## TlNbCl$_{6}$ [R$\bar{3}$], temperature: 300, bands: hse06, carriers: holes, doping: 19
AMSET (r2SCAN's bands fitted to HSE06's, with spin-orbit coupling) results
relative contribution of polar optical phonons to hole scattering in the pure crystal at 300 K: 98 %
polar optical phonon scattering rate of holes in the pure crystal at 300 K: 857.4 per ps
Seebeck coefficient calculated with AMSET at 300 K and a hole concentration of 10¹⁹ cm⁻³: 482 μV/K

## MgBeGeSe$_{4}$ [I$\bar{4}$], temperature: 300, carriers: holes, doping: 19
r²SCAN results
relative contribution of polar optical phonons to hole scattering in the pure crystal at 300 K: 89 %
valence-band deformation potential: 1.0 eV
high-frequency dielectric constant used as input to AMSET: 6.2

## Li2Rh2Se3S [P3m1], temperature: 300, bands: hse06, carriers: holes, doping: 19
AMSET without the carriers' screening of phonons (r2SCAN's bands fitted to HSE06's, with spin-orbit coupling) results
relative contribution of polar optical phonons to hole scattering in the pure crystal at 300 K: 87 %
polar optical phonon scattering rate of holes in the pure crystal at 300 K: 28.1 per ps
Seebeck coefficient calculated with AMSET at 300 K and a hole concentration of 10¹⁹ cm⁻³: 474 μV/K

## In3SbTe3 [R3m], temperature: 300, bands: hse06, carriers: holes, doping: 19
AMSET without the carriers' screening of phonons (r2SCAN's bands fitted to HSE06's, with spin-orbit coupling) results
relative contribution of polar optical phonons to hole scattering in the pure crystal at 300 K: 85 %
polar optical phonon scattering rate of holes in the pure crystal at 300 K: 36.7 per ps
Seebeck coefficient calculated with AMSET at 300 K and a hole concentration of 10¹⁹ cm⁻³: 199 μV/K

## GeSeS [Cc], temperature: 300, bands: hse06, carriers: holes, doping: 19
AMSET (r2SCAN's bands fitted to HSE06's, with spin-orbit coupling) results
relative contribution of polar optical phonons to hole scattering in the pure crystal at 300 K: 84 %
polar optical phonon scattering rate of holes in the pure crystal at 300 K: 122.1 per ps
Seebeck coefficient calculated with AMSET at 300 K and a hole concentration of 10¹⁹ cm⁻³: 397 μV/K

## NaHSe [R3m], temperature: 300, carriers: holes, doping: 19
r²SCAN results
relative contribution of polar optical phonons to hole scattering in the pure crystal at 300 K: 85 %
polar optical phonon scattering rate of holes in the pure crystal at 300 K: 287.5 per ps
valence-band deformation potential: 0.7 eV
high-frequency dielectric constant used as input to AMSET: 3.6

## Li$_{6}$BeO$_{4}$ [P4$_{2}$/nmc], temperature: 300, bands: hse06, carriers: holes, doping: 19
AMSET (r2SCAN's bands fitted to HSE06's, with spin-orbit coupling) results
relative contribution of polar optical phonons to hole scattering in the pure crystal at 300 K: 79 %
polar optical phonon scattering rate of holes in the pure crystal at 300 K: 34.7 per ps
Seebeck coefficient calculated with AMSET at 300 K and a hole concentration of 10¹⁹ cm⁻³: 469 μV/K

## MgSe [P6$_{3}$/mmc], temperature: 300, carriers: holes, doping: 19
r²SCAN results
relative contribution of polar optical phonons to hole scattering in the pure crystal at 300 K: 90 %
polar optical phonon scattering rate of holes in the pure crystal at 300 K: 103.9 per ps
valence-band deformation potential: 2.5 eV
high-frequency dielectric constant used as input to AMSET: 4.6
total (electronic + ionic) dielectric constant passed to AMSET: 16.2
effective polar phonon frequency in energy units: 38 meV

## double perovskite Ba$_{2}$ZnMoO$_{6}$, temperature: 300, carriers: holes, doping: 19
r²SCAN results
relative contribution of polar optical phonons to hole scattering in the pure crystal at 300 K: 89 %
polar optical phonon scattering rate of holes in the pure crystal at 300 K: 85.1 per ps
valence-band deformation potential: 2.2 eV
high-frequency dielectric constant used as input to AMSET: 4.9
total (electronic + ionic) dielectric constant passed to AMSET: 38.6
effective polar phonon frequency in energy units: 60 meV

## Pb$_{2}$InTaO$_{6}$ [R3], temperature: 300, bands: hse06, carriers: holes, doping: 19
AMSET (r2SCAN's bands fitted to HSE06's, with spin-orbit coupling) results
relative contribution of polar optical phonons to hole scattering in the pure crystal at 300 K: 86 %
polar optical phonon scattering rate of holes in the pure crystal at 300 K: 123.5 per ps
p-type conductivity at p = 10¹⁹ cm⁻³ and 300 K (AMSET): 26 S/cm
Seebeck coefficient calculated with AMSET at 300 K and a hole concentration of 10¹⁹ cm⁻³: 378 μV/K

## ZnBe$_{4}$S$_{5}$ [I$\bar{4}$], temperature: 300, bands: hse06, carriers: holes, doping: 19
AMSET (r2SCAN's bands fitted to HSE06's, with spin-orbit coupling) results
relative contribution of polar optical phonons to hole scattering in the pure crystal at 300 K: 78 %
polar optical phonon scattering rate of holes in the pure crystal at 300 K: 29.5 per ps
Seebeck coefficient calculated with AMSET at 300 K and a hole concentration of 10¹⁹ cm⁻³: 355 μV/K

## LiNbCl$_{6}$ [R$\bar{3}$], temperature: 300, bands: hse06, carriers: holes, doping: 19
AMSET (r2SCAN's bands fitted to HSE06's, with spin-orbit coupling) results
relative contribution of polar optical phonons to hole scattering in the pure crystal at 300 K: 95 %
polar optical phonon scattering rate of holes in the pure crystal at 300 K: 200.6 per ps
Seebeck coefficient calculated with AMSET at 300 K and a hole concentration of 10¹⁹ cm⁻³: 393 μV/K

## LiSr$_{2}$CuN$_{2}$ [C2/m], temperature: 300, bands: hse06, carriers: holes, doping: 19
AMSET without the carriers' screening of phonons (r2SCAN's bands fitted to HSE06's, with spin-orbit coupling) results
relative contribution of polar optical phonons to hole scattering in the pure crystal at 300 K: 93 %
polar optical phonon scattering rate of holes in the pure crystal at 300 K: 167.5 per ps
p-type conductivity at p = 10¹⁹ cm⁻³ and 300 K (AMSET): 7 S/cm
Seebeck coefficient calculated with AMSET at 300 K and a hole concentration of 10¹⁹ cm⁻³: 438 μV/K